crystal	symmetry	functional	result
Mg3In4Ga2	C2/c, No. 15	r²SCAN	average QTAIM atomic volume of Mg 8.3 Å^3; average QTAIM atomic volume of In 31.1 Å^3; average QTAIM atomic volume of Ga 26.8 Å^3
InSb3S6	P2_1/m, No. 11	r²SCAN+rVV10	average QTAIM atomic volume of In 18.3 Å^3; average QTAIM atomic volume of Sb 23.3 Å^3; average QTAIM atomic volume of S 29.5 Å^3
VS	P-6m2, No. 187	r²SCAN	average QTAIM atomic volume of V 9.8 Å^3; average QTAIM atomic volume of S 16.8 Å^3
TiPd8Al2	C2/m	r²SCAN	average QTAIM atomic volume of Ti 9.7 Å^3; average QTAIM atomic volume of Pd 17.4 Å^3; average QTAIM atomic volume of Al 6.1 Å^3
K3PoS2	P-62m, No. 189	r²SCAN+rVV10	average QTAIM atomic volume of K 23.6 Å^3; average QTAIM atomic volume of Po 57.4 Å^3; average QTAIM atomic volume of S 39.4 Å^3
Ta6MnSn2	P-62m	r²SCAN	average QTAIM atomic volume of Ta 17.2 Å^3; average QTAIM atomic volume of Mn 14.7 Å^3; average QTAIM atomic volume of Sn 22.1 Å^3
V3TeI4Cl3	Cm, No. 8	r²SCAN+U+rVV10	average QTAIM atomic volume of V 11.1 Å^3; average QTAIM atomic volume of Te 37.3 Å^3; average QTAIM atomic volume of I 40.3 Å^3; average QTAIM atomic volume of Cl 29.8 Å^3
K3NbO(AsO4)2	Pnma	r²SCAN	average QTAIM atomic volume of K 19.7 Å^3; average QTAIM atomic volume of Nb 9.4 Å^3; average QTAIM atomic volume of As 8.2 Å^3; average QTAIM atomic volume of O 16.9 Å^3
Ca2YZrAs4	P2/m, No. 10	r²SCAN	average QTAIM atomic volume of Ca 14.0 Å^3; average QTAIM atomic volume of Y 15.3 Å^3; average QTAIM atomic volume of Zr 14.8 Å^3; average QTAIM atomic volume of As 34.3 Å^3
Sc2ZrNi3	Cmmm, No. 65	r²SCAN	average QTAIM atomic volume of Sc 11.0 Å^3; average QTAIM atomic volume of Zr 14.1 Å^3; average QTAIM atomic volume of Ni 19.8 Å^3
Ti5Ta2Nb5	C2/m, No. 12	r²SCAN	average QTAIM atomic volume of Ti 12.7 Å^3; average QTAIM atomic volume of Ta 21.4 Å^3; average QTAIM atomic volume of Nb 21.2 Å^3
CaGeF6	Fm-3m, No. 225	r²SCAN	average QTAIM atomic volume of Ca 12.0 Å^3; average QTAIM atomic volume of Ge 5.3 Å^3; average QTAIM atomic volume of F 16.4 Å^3
KW2O5(AsO4)	P2_12_12_1, No. 19	r²SCAN	average QTAIM atomic volume of K 20.1 Å^3; average QTAIM atomic volume of W 8.9 Å^3; average QTAIM atomic volume of As 7.6 Å^3; average QTAIM atomic volume of O 15.6 Å^3
AuBi2As	R3m, No. 160	r²SCAN+rVV10	average QTAIM atomic volume of Au 26.5 Å^3; average QTAIM atomic volume of Bi 25.9 Å^3; average QTAIM atomic volume of As 25.0 Å^3
AsSe	P-3m1	r²SCAN+rVV10	average QTAIM atomic volume of As 19.8 Å^3; average QTAIM atomic volume of Se 26.2 Å^3
Mg2NiGa8	P4/mmm, No. 123	r²SCAN	average QTAIM atomic volume of Mg 6.0 Å^3; average QTAIM atomic volume of Ni 14.1 Å^3; average QTAIM atomic volume of Ga 19.8 Å^3
ThRu4Sb12	Im-3, No. 204	r²SCAN	average QTAIM atomic volume of Th 25.0 Å^3; average QTAIM atomic volume of Ru 19.1 Å^3; average QTAIM atomic volume of Sb 25.2 Å^3
Rb4VF6	R-3c, No. 167	r²SCAN+U	average QTAIM atomic volume of Rb 25.5 Å^3; average QTAIM atomic volume of V 10.1 Å^3; average QTAIM atomic volume of F 16.0 Å^3
In4AsP3	Amm2, No. 38	r²SCAN+rVV10	average QTAIM atomic volume of In 21.9 Å^3; average QTAIM atomic volume of As 31.7 Å^3; average QTAIM atomic volume of P 29.9 Å^3
sulvanite-type Cu3TaS4	P-43m	r²SCAN	average QTAIM atomic volume of Cu 14.2 Å^3; average QTAIM atomic volume of Ta 12.9 Å^3; average QTAIM atomic volume of S 27.6 Å^3
CuInZrS3	Cmcm, No. 63	r²SCAN	average QTAIM atomic volume of Cu 12.3 Å^3; average QTAIM atomic volume of In 25.8 Å^3; average QTAIM atomic volume of Zr 12.5 Å^3; average QTAIM atomic volume of S 25.4 Å^3
NbAg4Zn5	P4/mmm, No. 123	r²SCAN	average QTAIM atomic volume of Nb 16.6 Å^3; average QTAIM atomic volume of Ag 17.5 Å^3; average QTAIM atomic volume of Zn 13.8 Å^3
CsBiCuCl5	C2/c, No. 15	r²SCAN+rVV10	average QTAIM atomic volume of Cs 38.3 Å^3; average QTAIM atomic volume of Bi 20.9 Å^3; average QTAIM atomic volume of Cu 15.2 Å^3; average QTAIM atomic volume of Cl 33.3 Å^3
Mg3CuSn	Pmma, No. 51	r²SCAN	average QTAIM atomic volume of Mg 8.0 Å^3; average QTAIM atomic volume of Cu 36.2 Å^3; average QTAIM atomic volume of Sn 41.9 Å^3
BaRhPdAl5	Imm2, No. 44	r²SCAN	average QTAIM atomic volume of Ba 25.9 Å^3; average QTAIM atomic volume of Rh 36.1 Å^3; average QTAIM atomic volume of Pd 34.0 Å^3; average QTAIM atomic volume of Al 12.5 Å^3
CaPtP2	P2/m, No. 10	r²SCAN	average QTAIM atomic volume of Ca 13.5 Å^3; average QTAIM atomic volume of Pt 24.6 Å^3; average QTAIM atomic volume of P 21.0 Å^3
RbSr2Ta3O10	P4/mmm	r²SCAN	average QTAIM atomic volume of Rb 28.3 Å^3; average QTAIM atomic volume of Sr 15.8 Å^3; average QTAIM atomic volume of Ta 9.3 Å^3; average QTAIM atomic volume of O 14.8 Å^3
LaIr2Zn5	Immm, No. 71	r²SCAN	average QTAIM atomic volume of La 21.8 Å^3; average QTAIM atomic volume of Ir 23.2 Å^3; average QTAIM atomic volume of Zn 15.0 Å^3
Ge2B2O5	P1, No. 1	r²SCAN	average QTAIM atomic volume of Ge 19.8 Å^3; average QTAIM atomic volume of B 1.3 Å^3; average QTAIM atomic volume of O 13.4 Å^3
Ti6PtBi	Pm-3	r²SCAN	average QTAIM atomic volume of Ti 13.2 Å^3; average QTAIM atomic volume of Pt 29.0 Å^3; average QTAIM atomic volume of Bi 28.2 Å^3
Rb3Co2PaO6	C2/m, No. 12	r²SCAN+U	average QTAIM atomic volume of Rb 20.8 Å^3; average QTAIM atomic volume of Co 10.3 Å^3; average QTAIM atomic volume of Pa 15.7 Å^3; average QTAIM atomic volume of O 13.9 Å^3
Zr6PTe2	P-62m, No. 189	r²SCAN	average QTAIM atomic volume of Zr 18.0 Å^3; average QTAIM atomic volume of P 21.8 Å^3; average QTAIM atomic volume of Te 30.4 Å^3